1. Ge2IrTe2Se2 (C2/m): r2SCAN+rVV10 principal component of the electric field gradient at the iridium site 8.88 ×10²¹ V/m², EFG asymmetry (Ir) 0.30
2. Nb3Mo2Au (P4/mmm): DFT (r2SCAN) principal component of the electric field gradient at the gold site -14.5 ×10²¹ V/m², EFG asymmetry (Au) 0.00
3. LiPaIr (P4/nmm): DFT (r2SCAN) principal component of the electric field gradient at the iridium site -52.9 ×10²¹ V/m², EFG asymmetry (Ir) 0.00, magnitude of the Ir quadrupole coupling constant 1044 MHz, highest NQR transition frequency for Ir 522 MHz
4. LuOsH5 (Cmcm): DFT (r2SCAN) principal component of the electric field gradient at the osmium site 35.8 ×10²¹ V/m², EFG asymmetry (Os) 0.03
5. Zr2Ti3Ir (P63/mmc): DFT (r2SCAN) principal component of the electric field gradient at the iridium site 26.6 ×10²¹ V/m², EFG asymmetry (Ir) 0.00, magnitude of the Ir quadrupole coupling constant 525 MHz, highest NQR transition frequency for Ir 262 MHz
6. Cs2HgGaI3 (Immm): r2SCAN+rVV10 principal component of the electric field gradient at the mercury site -76.8 ×10²¹ V/m², EFG asymmetry (Hg) 0.01
7. TiAu (P4/mmm): DFT (r2SCAN) principal component of the electric field gradient at the gold site -19.7 ×10²¹ V/m², EFG asymmetry (Au) 0.00
8. K4Tl3AuO8 (C2/m): DFT (r2SCAN) principal component of the electric field gradient at the gold site -7.75 ×10²¹ V/m², EFG asymmetry (Au) 0.75, magnitude of the Au quadrupole coupling constant 102 MHz, highest NQR transition frequency for Au 55.8 MHz
9. BaAu (Cmcm): DFT (r2SCAN) principal component of the electric field gradient at the gold site 9.43 ×10²¹ V/m², EFG asymmetry (Au) 0.64
10. La5Zn2Ga (I4/mcm): DFT (r2SCAN) principal component of the electric field gradient at the zinc site 2.73 ×10²¹ V/m², EFG asymmetry (Zn) 0.55, magnitude of the Zn quadrupole coupling constant 8.05 MHz, highest NQR transition frequency for Zn 2.30 MHz, principal component of the electric field gradient at the gallium site 3.14 ×10²¹ V/m², magnitude of the Ga quadrupole coupling constant 13.0 MHz
11. La5Au2O2 (Fmmm): r2SCAN+rVV10 principal component of the electric field gradient at the gold site 27.9 ×10²¹ V/m², EFG asymmetry (Au) 0.12, magnitude of the Au quadrupole coupling constant 370 MHz, highest NQR transition frequency for Au 185 MHz
12. AuI7 (P-1): r2SCAN+rVV10 principal component of the electric field gradient at the gold site 9.75 ×10²¹ V/m², EFG asymmetry (Au) 0.97, magnitude of the Au quadrupole coupling constant 129 MHz, highest NQR transition frequency for Au 73.9 MHz
13. Y2Ru3Ir (P63/mmc): DFT (r2SCAN) principal component of the electric field gradient at the ruthenium site -0.83 ×10²¹ V/m², EFG asymmetry (Ru) 0.98, magnitude of the Ru quadrupole coupling constant 9.25 MHz, highest NQR transition frequency for Ru 2.45 MHz
14. Sc8IrZn2 (C2/m): DFT (r2SCAN) principal component of the electric field gradient at the iridium site -19.6 ×10²¹ V/m², EFG asymmetry (Ir) 0.26, magnitude of the Ir quadrupole coupling constant 386 MHz, highest NQR transition frequency for Ir 195 MHz
15. TiPtGa (P63/mmc): DFT (r2SCAN) principal component of the electric field gradient at the platinum site 26.1 ×10²¹ V/m², EFG asymmetry (Pt) 0.00
16. YAuAs2 (Cmce): DFT (r2SCAN) principal component of the electric field gradient at the gold site 7.85 ×10²¹ V/m², EFG asymmetry (Au) 0.45, magnitude of the Au quadrupole coupling constant 104 MHz, highest NQR transition frequency for Au 53.6 MHz